Calculated properties

According to LAK on r2SCAN geometries, an In atom (neighbours O at 2.10, 2.12, 2.15, 2.23, 2.30 and 2.32 Å; nearest metal In at 2.96 Å; 5.15 Å from the defect) at an O vacancy (charge +1; the missing O was bonded to 1 In, 1 Ga and 2 Zn; nearest metals Ga at 1.9 Å, Zn at 2.2 Å, Zn at 2.3 Å, In at 2.4 Å and Zn at 3.3 Å) in a-InGaZnO₄ (remark: a learned potential made the glass; it may ionize in a larger cell; this form is never the stable one in HSE06) has a net s spin on the atom (in its PAW sphere) of 0.004 electrons, a net p spin on the atom (in its PAW sphere) of 0.002 electrons and a net d spin on the atom (in its PAW sphere) of 0.001 electrons.